Bi4PdO7 in C2/m, No. 12 | r²SCAN | pressure derivative of the band gap: -10.1 meV/GPa | calculated band gap volume deformation potential: 1.08 eV | calculated derivative of the smallest direct gap with respect to ln V: 0.17 eV | K: 107 GPa
Ba3AlBi3 in Cmce, No. 64 | r2SCAN+rVV10 | pressure derivative of the band gap: -40.2 meV/GPa | calculated band gap volume deformation potential: 1.25 eV | calculated derivative of the smallest direct gap with respect to ln V: 1.25 eV | K: 31.2 GPa
Ba3Lu2O6 in I4/mmm, No. 139 | r²SCAN | pressure derivative of the band gap: -1.1 meV/GPa | calculated band gap volume deformation potential: 0.10 eV | calculated derivative of the smallest direct gap with respect to ln V: -2.63 eV | K: 96.4 GPa
Hf2Pd2GaBi in I-42d, No. 122 | r²SCAN | pressure derivative of the band gap: 6.6 meV/GPa | calculated band gap volume deformation potential: -0.83 eV | calculated derivative of the smallest direct gap with respect to ln V: -0.83 eV | K: 127 GPa
cubic strontium tin oxide | r²SCAN | pressure derivative of the band gap: 82.1 meV/GPa | calculated band gap volume deformation potential: -13.7 eV | calculated derivative of the smallest direct gap with respect to ln V: -14.3 eV | K: 167 GPa
monoclinic iron(III) arsenate | r2SCAN+U | pressure derivative of the band gap: -3.1 meV/GPa | calculated band gap volume deformation potential: 0.25 eV | calculated derivative of the smallest direct gap with respect to ln V: 0.33 eV | fractional change in magnetic moment per fractional change in volume: 0.02 | K: 77.9 GPa
Ca2Mg2CuP3 in P63/mmc | r²SCAN | pressure derivative of the band gap: -23.4 meV/GPa | calculated band gap volume deformation potential: 1.56 eV | K: 66.6 GPa
In2GeTe in I-42d | r2SCAN+rVV10 | pressure derivative of the band gap: 113 meV/GPa | calculated band gap volume deformation potential: -5.14 eV | calculated derivative of the smallest direct gap with respect to ln V: -5.14 eV | K: 45.4 GPa
C6H10Cl2Cu2N2O2 in C2/c, No. 15 | r2SCAN+rVV10 | pressure derivative of the band gap: -42.7 meV/GPa | calculated band gap volume deformation potential: 0.59 eV | calculated derivative of the smallest direct gap with respect to ln V: 0.40 eV | K: 13.9 GPa
Ca6FeN5 in P63/mcm, No. 193 | r²SCAN | pressure derivative of the band gap: -4.0 meV/GPa | calculated band gap volume deformation potential: 0.33 eV | fractional change in magnetic moment per fractional change in volume: 0.17 | K: 82.9 GPa
Sr2RuH6 in Fm-3m, No. 225 | r²SCAN | pressure derivative of the band gap: 14.6 meV/GPa | calculated band gap volume deformation potential: -0.77 eV | calculated derivative of the smallest direct gap with respect to ln V: -1.33 eV | K: 52.6 GPa
Cs2GeCl6 in Fm-3m | r2SCAN+rVV10 | pressure derivative of the band gap: -111 meV/GPa | calculated band gap volume deformation potential: 1.72 eV | calculated derivative of the smallest direct gap with respect to ln V: 1.72 eV | K: 15.4 GPa